DFT (PBE) gives ordered In$_{0.2}$Ga$_{0.6}$Al$_{0.2}$N [#8] (uniaxially strained by +2% along [100]) (remark: doubtful) a hole mass (harmonic mean over directions) of 0.370 m_e.
WC predicts that InN$_{2}$Y [#129] has a hole mass (harmonic mean over directions) of 0.706 m_e.
GLLB-SC gives CdGeO$_{2}$ [#62] a hole mass (harmonic mean over directions) of 1.200 m_e.
DFT (PBEsol) gives monoclinic Ge$_{2}$In$_{2}$O$_{7}$ (uniaxially strained by -1.2% along [001]) a hole mass (harmonic mean over directions) of 1.222 m_e, an energy relative to the unstrained cell of 0.787 meV/atom and a uniaxial stress, positive in tension of -1.578 GPa.
PBEsol+D3(BJ) predicts that Mg8S7Se [P3m1] has a hole mass (harmonic mean over directions) of 0.708 m_e.
SCAN gives Pb2ZrTiO6 [I4mm] (+2% biaxial strain in the (001) plane, other dimensions held) a hole mass (harmonic mean over directions) of 0.573 m_e.
DFT-LDA predicts that ordered Sn$_{0.625}$Ge$_{0.375}$O [#8] (1 GPa) has a hole mass (harmonic mean over directions) of 0.904 m_e.
AM05 gives NiPtSn$_{2}$Zr$_{2}$ [#160] a hole mass (harmonic mean over directions) of 0.585 m_e.